Relaxed structures from a DFT study of Al on Ti's site in SrTiO3 (I4/mcm)

They can include metastable forms and reference structures, such as a clean host or a free molecule. Learned potentials proposed many of the starting structures, and made any amorphous part.

A periodic cell (AlO78Sr26Ti25, charge +1, net moment 2 μB), relaxed in HSE06:
130
Lattice="11.0356 -5.5178 0 8.2767 8.2767 3.913 -2.7588 2.759 11.7386" pbc="T T T"
O 8.318 -2.755 1.916
O 5.551 0.011 1.911
O 11.065 -0.011 1.912
O 2.82 2.773 1.914
Sr 11.001 -2.733 2.003
Sr 2.787 -0.016 1.988
Sr 8.254 0.029 2.008
Sr 5.501 2.764 1.984
O 1.395 1.365 3.764
O 9.695 -4.141 3.875
O 4.192 -1.374 3.884
O 9.712 -1.374 3.884
O 12.471 -1.377 3.868
O 6.957 -1.348 3.874
O 4.166 1.374 3.877
O 6.919 1.44 3.871
O 9.69 1.379 3.881
O 12.455 1.393 3.871
O 15.212 1.37 3.877
Ti 2.71 2.742 3.938
O 4.212 4.142 3.88
O 9.729 4.141 3.881
O 15.267 4.126 3.877
O 6.996 4.232 3.884
O 12.49 4.152 3.886
O 9.714 6.917 3.85
Ti 8.244 -2.755 3.969
Ti 5.487 0.001 3.966
Ti 10.997 0.005 3.963
Ti 8.247 2.781 3.96
Ti 13.754 2.768 3.962
Ti 5.455 5.512 3.967
Ti 10.992 5.546 3.961
O 6.965 7.13 4.035
O 8.306 8.243 5.748
O 8.322 -2.742 5.832
O 5.568 0.008 5.827
O 11.085 0.005 5.831
O 2.762 2.73 5.803
O 8.317 2.773 5.828
O 13.84 2.761 5.835
O 5.555 5.524 5.834
O 11.08 5.54 5.829
Sr 11.006 -2.742 5.914
Sr 2.759 -0.005 5.909
Sr 8.26 0.004 5.901
Sr 13.764 0.005 5.902
Sr 5.496 2.752 5.9
Sr 11.017 2.77 5.899
Sr 16.509 2.767 5.914
Sr 8.265 5.52 5.896
Sr 13.767 5.522 5.914
O 6.96 -1.364 7.811
O 9.719 -1.383 7.799
O 1.415 1.391 7.802
O 4.176 1.375 7.777
O 6.937 1.393 7.788
O 9.696 1.371 7.791
O 12.46 1.388 7.798
O 15.22 1.386 7.803
O 1.435 4.145 7.792
O 4.187 4.138 7.768
O 6.947 4.145 7.797
O 9.703 4.143 7.788
O 12.457 4.14 7.789
O 15.207 4.162 7.807
O 6.951 6.91 7.765
O 9.702 6.904 7.795
Ti 8.243 -2.758 7.895
Ti 5.488 0.006 7.879
Ti 11.006 0.007 7.872
Ti 2.723 2.757 7.87
Ti 8.239 2.772 7.866
Ti 13.753 2.768 7.876
Ti 5.473 5.521 7.862
Ti 10.996 5.522 7.877
Ti 8.232 8.271 7.915
O 5.546 0.009 9.739
O 2.812 2.764 9.737
O 8.319 2.753 9.742
O 5.562 5.52 9.737
O 11.075 5.51 9.744
O 8.33 8.294 9.735
O 8.343 -2.773 9.763
Sr 2.735 0.003 9.808
Sr 8.28 0.03 9.75
O 11.079 0.008 9.753
Sr 0.008 2.764 9.787
Sr 5.498 2.778 9.794
Sr 11.021 2.767 9.813
O 13.829 2.765 9.756
Sr 2.736 5.532 9.813
Sr 8.257 5.503 9.818
Sr 13.782 5.52 9.818
Sr 5.483 8.289 9.822
O 6.988 -1.432 11.684
O 9.652 -1.364 11.733
O 7.012 1.257 11.693
O 1.446 1.38 11.692
O 4.212 1.404 11.71
O 9.741 1.405 11.706
O 12.5 1.376 11.744
Al -2.631 2.762 11.656
O 1.397 4.122 11.696
O 6.899 4.064 11.7
O 12.445 4.124 11.72
O 4.154 4.172 11.703
O 9.668 4.154 11.709
O 15.214 4.168 11.695
O 4.213 6.923 11.713
O 6.975 6.867 11.692
O 9.721 6.912 11.692
O 12.472 6.888 11.694
O 6.934 9.634 11.7
Ti 10.974 -0.003 11.788
Ti 5.449 0.051 11.79
Ti 2.708 2.787 11.781
Ti 8.255 2.765 11.783
Ti 13.756 2.765 11.791
Ti 5.477 5.528 11.781
Ti 11.003 5.531 11.787
Ti 8.246 8.274 11.8
Sr 11.008 2.768 13.723
O 13.9 2.829 13.689
O 5.569 5.529 13.653
Sr 8.261 5.523 13.737
O 11.075 5.53 13.652
Sr 13.769 5.523 13.709
Sr 5.516 8.281 13.715
O 8.325 8.265 13.651

A periodic cell (AlO78Sr26Ti25, net moment 1 μB), relaxed in HSE06:
130
Lattice="11.0356 -5.5178 0 8.2767 8.2767 3.913 -2.7588 2.759 11.7386" pbc="T T T"
Al 0.112 0.005 0.038
O 8.329 -2.812 1.939
O 11.097 0.035 1.938
O 5.593 0.062 1.943
Sr 11.03 -2.778 2.015
Sr 2.756 -0.015 2.011
Sr 8.271 0.012 2.028
O 2.81 2.709 1.953
Sr 5.515 2.757 2.012
O 9.749 -4.106 3.938
O 6.948 -1.378 3.873
O 12.466 -1.397 3.88
O 4.183 -1.342 3.867
O 9.702 -1.349 3.867
O 4.223 1.408 3.938
O 9.732 1.406 3.932
O 12.497 1.362 3.936
O 15.258 1.402 3.928
O 12.46 4.116 3.892
O 4.208 4.171 3.869
O 6.998 4.228 3.887
O 9.717 4.161 3.863
O 15.21 4.17 3.861
Ti 10.994 5.539 3.948
O 9.711 6.931 3.944
Ti 8.259 -2.763 3.993
Ti 5.494 -0.007 3.987
Ti 11.019 -0.007 3.984
O 1.477 1.368 3.988
O 6.962 1.42 3.952
Ti 2.732 2.738 3.989
Ti 8.27 2.769 3.986
Ti 13.766 2.766 3.978
Ti 5.472 5.51 3.976
O 6.971 7.048 3.957
Sr 11.021 -2.782 5.912
O 8.34 -2.709 5.851
Sr 2.74 -0.016 5.915
O 5.575 -0.046 5.858
Sr 8.273 -0.009 5.928
O 11.095 -0.04 5.854
Sr 13.784 0.005 5.926
O 2.846 2.826 5.866
Sr 5.514 2.75 5.931
O 8.352 2.824 5.856
Sr 11.033 2.769 5.916
O 13.865 2.799 5.859
Sr 16.56 2.76 5.907
O 5.573 5.491 5.859
Sr 8.282 5.534 5.914
O 11.075 5.485 5.866
Sr 13.774 5.516 5.925
O 8.404 8.321 5.903
O 9.772 -1.418 7.841
O 4.169 1.336 7.801
O 9.684 1.338 7.788
O 15.207 1.348 7.806
O 1.409 1.429 7.785
O 6.924 1.424 7.772
O 12.446 1.42 7.787
O 7.003 4.175 7.848
O 12.515 4.171 7.842
O 6.934 6.933 7.786
O 9.7 6.864 7.836
Ti 8.255 8.267 7.784
Ti 8.261 -2.766 7.939
O 7.011 -1.336 7.855
Ti 5.496 -0.013 7.901
Ti 11.015 -0.006 7.894
Ti 2.736 2.755 7.891
Ti 8.251 2.754 7.896
Ti 13.774 2.758 7.893
O 4.25 4.107 7.866
O 9.759 4.106 7.869
O 15.263 4.123 7.857
O 1.491 4.181 7.855
Ti 5.497 5.516 7.891
Ti 11.013 5.506 7.886
O 8.376 -2.789 9.786
Sr 2.729 -0.004 9.824
O 5.602 0.032 9.777
Sr 8.28 -0.017 9.818
O 11.093 0.041 9.775
Sr 0.001 2.743 9.814
O 2.817 2.709 9.776
O 8.324 2.696 9.771
O 13.846 2.722 9.775
Sr 5.507 2.762 9.823
Sr 11.031 2.755 9.835
Sr 2.749 5.522 9.833
Sr 8.272 5.527 9.816
Sr 13.796 5.508 9.844
O 5.6 5.564 9.775
O 11.119 5.554 9.779
O 8.323 8.229 9.806
Sr 5.524 8.283 9.817
O 6.931 -1.57 11.735
O 9.651 -1.345 11.717
O 6.891 4.036 11.71
O 1.392 4.091 11.703
O 12.432 4.084 11.715
O 4.148 4.191 11.687
O 9.661 4.178 11.69
O 15.2 4.19 11.711
Ti 8.253 8.264 11.74
O 6.915 9.605 11.709
Ti 5.469 0.017 11.811
Ti 10.985 -0.018 11.812
O 7.051 1.238 11.767
O 12.535 1.331 11.781
O 1.479 1.356 11.783
O 4.261 1.415 11.765
O 9.782 1.423 11.763
Ti 8.255 2.749 11.807
Ti 13.767 2.749 11.81
Ti 2.721 2.777 11.807
Ti 5.488 5.521 11.803
Ti 11.011 5.511 11.801
O 7.017 6.832 11.789
O 4.257 6.942 11.755
O 9.771 6.936 11.769
O 12.526 6.854 11.772
Sr 11.023 2.757 13.746
O 13.877 2.815 13.691
O 5.558 5.476 13.683
Sr 8.277 5.528 13.748
O 11.081 5.468 13.681
Sr 13.794 5.511 13.741
Sr 5.533 8.289 13.725
O 8.347 8.337 13.699

A periodic cell (AlO78Sr26Ti25, charge -1), relaxed in HSE06:
130
Lattice="11.0356 -5.5178 0 8.2767 8.2767 3.913 -2.7588 2.759 11.7386" pbc="T T T"
Al 0.01 0.001 0.001
O 8.343 -2.673 1.911
O 5.548 -0.071 1.914
O 11.076 -0.084 1.909
O 2.791 2.827 1.909
Sr 11.041 -2.786 1.967
Sr 2.737 0.001 1.964
Sr 8.271 -0.016 1.973
Sr 5.498 2.76 1.979
O 9.656 -4.179 3.845
O 4.143 1.327 3.829
O 9.669 1.34 3.815
O 15.184 1.335 3.823
O 1.383 1.428 3.835
O 6.907 1.43 3.8
O 12.426 1.428 3.802
O 6.904 6.944 3.842
O 4.247 -1.425 3.946
O 9.757 -1.415 3.936
O 7 -1.325 3.918
O 12.51 -1.332 3.931
Ti 13.755 2.77 3.948
O 4.223 4.087 3.92
O 9.744 4.111 3.94
O 15.262 4.107 3.942
O 6.99 4.175 3.929
O 12.508 4.178 3.923
Ti 5.552 5.591 3.946
Ti 10.97 5.556 3.927
O 9.639 6.88 3.856
Ti 8.246 -2.76 3.963
Ti 5.488 -0.003 3.953
Ti 11.007 0 3.951
Ti 2.765 2.794 3.953
Ti 8.242 2.757 3.951
O 8.31 -2.819 5.828
O 5.592 0.088 5.826
O 11.089 0.09 5.825
O 2.806 2.689 5.829
O 8.317 2.67 5.822
O 13.833 2.68 5.824
O 5.561 5.588 5.828
O 11.101 5.606 5.826
O 8.305 8.225 5.839
Sr 11.027 -2.774 5.875
Sr 2.728 0.009 5.872
Sr 8.261 -0.008 5.901
Sr 13.801 0.008 5.883
Sr 5.505 2.785 5.882
Sr 11.018 2.775 5.882
Sr 16.579 2.762 5.872
Sr 13.787 5.511 5.88
Sr 8.267 5.554 5.869
O 9.658 -1.318 7.741
O 1.381 4.091 7.732
O 6.903 4.089 7.731
O 12.421 4.088 7.736
O 4.141 4.2 7.733
O 9.663 4.196 7.711
O 15.179 4.198 7.722
O 6.903 -1.424 7.759
O 4.249 1.441 7.836
O 9.769 1.437 7.839
O 15.284 1.437 7.839
O 6.999 6.85 7.846
O 9.761 6.945 7.839
Ti 8.267 8.294 7.761
Ti 8.247 -2.765 7.91
Ti 5.483 0.002 7.865
Ti 11.005 -0.002 7.861
O 1.49 1.339 7.854
O 7.009 1.336 7.859
O 12.528 1.333 7.853
Ti 2.734 2.767 7.864
Ti 8.246 2.761 7.866
Ti 13.769 2.755 7.863
Ti 5.498 5.528 7.865
Ti 11.007 5.513 7.851
O 5.543 -0.068 9.737
O 11.076 -0.073 9.738
O 13.855 2.847 9.737
O 2.811 2.85 9.738
O 8.34 2.858 9.734
O 5.565 5.444 9.739
O 11.069 5.438 9.737
O 8.32 -2.694 9.779
Sr 2.744 -0.002 9.812
Sr 8.267 -0.018 9.818
Sr -0.01 2.747 9.805
Sr 5.508 2.749 9.814
Sr 11.022 2.749 9.812
Sr 2.746 5.508 9.817
Sr 8.268 5.539 9.791
Sr 13.785 5.516 9.814
Sr 5.526 8.282 9.794
O 8.331 8.351 9.762
O 9.657 1.339 11.641
O 1.379 1.436 11.637
O 6.903 1.437 11.627
O 12.423 1.441 11.648
O 4.147 6.859 11.644
O 6.902 6.956 11.648
O 12.419 6.962 11.624
O 6.977 -1.343 11.748
O 4.131 1.355 11.658
O 1.454 4.19 11.75
O 12.525 4.196 11.749
O 9.662 6.85 11.669
Ti 8.251 8.28 11.725
O 9.71 -1.426 11.757
Ti 5.56 -0.067 11.783
Ti 10.992 -0.061 11.774
Ti 2.765 2.717 11.779
Ti 8.263 2.746 11.779
Ti 13.763 2.742 11.774
O 4.228 4.112 11.764
O 9.764 4.098 11.771
O 15.285 4.102 11.764
O 6.997 4.191 11.754
Ti 5.497 5.515 11.781
Ti 11.013 5.514 11.777
O 7.001 9.721 11.756
O 13.845 2.689 13.65
Sr 11.039 2.75 13.722
Sr 8.263 5.537 13.714
Sr 13.805 5.515 13.735
O 5.574 5.609 13.65
O 11.107 5.606 13.65
O 8.304 8.222 13.664
Sr 5.513 8.292 13.722
